Computed values

RPBE gives V_Ti-O_i in SiTi (space group Pnma, orthorhombic) (remark: not checked against measurements) a formation energy relative to the most stable O site in the extreme Ti-rich limit, where a native defect has zero formation energy of 5.19 eV, a formation energy relative to the most stable O site in the extreme Si-rich limit, where a native defect has zero formation energy of 0.00 eV and a defect formation energy relative to the lowest-energy O site, with chemical potentials halfway between their extremes of 1.99 eV. RPBE predicts that interstitial O in Ni2Al3 (space group P-3m1) (having pushed one Ni off its site) (remark: not checked against measurements; a lower pair with a displaced host atom isn't counted) has a formation energy relative to the most stable O site in the extreme Ni-rich limit, where a native defect has zero formation energy of 0.00 eV, a formation energy relative to the most stable O site in the extreme Al-rich limit, where a native defect has zero formation energy of 0.68 eV and a defect formation energy relative to the lowest-energy O site, with chemical potentials halfway between their extremes of 0.23 eV. RPBE gives V_Al-O_i in AlCu3 (space group Pmmn, orthorhombic) (with the a axis shorter than b) (remark: not checked against measurements; a lower pair with a displaced host atom isn't counted; only metastable, as the same atoms are lower as a pair) a formation energy relative to the most stable O site in the extreme Cu-rich limit, where a native defect has zero formation energy of 0.62 eV, a formation energy relative to the most stable O site in the extreme Al-rich limit, where a native defect has zero formation energy of 1.25 eV and a defect formation energy relative to the lowest-energy O site, with chemical potentials halfway between their extremes of 0.93 eV.